{"compound": "amorphous Ge32Se43S25", "method": "r2SCAN+rVV10", "remark": "a learned potential made the glass", "harmonic heat capacity (500 K) [J/(g K)]": 0.370, "harmonic heat capacity (600 K) [J/(g K)]": 0.374}
{"compound": "amorphous As18Se43S39", "method": "r2SCAN+rVV10", "remark": "a learned potential made the glass", "harmonic heat capacity (100 K) [J/(g K)]": 0.262, "harmonic heat capacity (150 K) [J/(g K)]": 0.320, "harmonic heat capacity (200 K) [J/(g K)]": 0.352, "harmonic heat capacity (250 K) [J/(g K)]": 0.372, "harmonic heat capacity (300 K) [J/(g K)]": 0.384, "harmonic heat capacity (400 K) [J/(g K)]": 0.397}
{"compound": "a-Hf0.5La0.39Si0.11O1.475N0.22", "method": "r2SCAN+rVV10", "remark": "a learned potential made the glass", "harmonic heat capacity (500 K) [J/(g K)]": 0.348, "harmonic heat capacity (600 K) [J/(g K)]": 0.359}
{"compound": "amorphous Ti80Nb12Pb8 oxide", "method": "r2SCAN+rVV10", "remark": "a learned potential made the glass", "harmonic heat capacity (500 K) [J/(g K)]": 0.672, "harmonic heat capacity (600 K) [J/(g K)]": 0.697}
{"compound": "amorphous 63.7HfO2·26.4SiO2·9.9La2O3", "method": "r2SCAN+rVV10", "remark": "a learned potential made the glass", "harmonic heat capacity (100 K) [J/(g K)]": 0.138, "harmonic heat capacity (150 K) [J/(g K)]": 0.202, "harmonic heat capacity (200 K) [J/(g K)]": 0.252, "harmonic heat capacity (250 K) [J/(g K)]": 0.290, "harmonic heat capacity (300 K) [J/(g K)]": 0.319, "harmonic heat capacity (400 K) [J/(g K)]": 0.358}